First-principles data

Task: estimate the HSE06+rVV10 on r2SCAN+rVV10 geometries result for a single Ta adatom on free-standing monolayer h-BN with one B monovacancy under 4% biaxial tensile strain (as adsorbed, periodic sheet model with 71 atoms).
Answer: highest filled level relative to the vacuum (on the atom's side) -3.65 eV and lowest empty level relative to the vacuum (on the atom's side) -2.02 eV

Q: What does r2SCAN+rVV10 give for single Ga atom on free-standing monolayer 1H-MoSe2 with a V_MoSe6 vacancy complex (one Mo and its six Se neighbours missing) (as adsorbed, periodic sheet model with 74 atoms)?
A: The highest filled level relative to the vacuum (on the atom's side) is -5.45 eV and the lowest empty level relative to the vacuum (on the atom's side) is -5.17 eV.

Q: What does r2SCAN+rVV10 give for one Cd atom on a free-standing trigonal-prismatic (1H) WSe2 monolayer missing two adjacent Se atoms from its upper face (adatom arriving from the upper side, at its relaxed position, 79-atom periodic layer)?
A: The highest filled level relative to the vacuum (on the atom's side) is -4.69 eV and the lowest empty level relative to the vacuum (on the atom's side) is -4.14 eV.

Q: What does r2SCAN+rVV10 give for one Mg atom on unsupported 1T-PtSe2 monolayer with one missing Pt atom (adatom arriving from the upper side, at its relaxed position, 47-atom periodic layer) (remark: the spin state depends on the k-mesh)?
A: The highest filled level relative to the vacuum (on the atom's side) is -4.64 eV and the lowest empty level relative to the vacuum (on the atom's side) is -4.23 eV.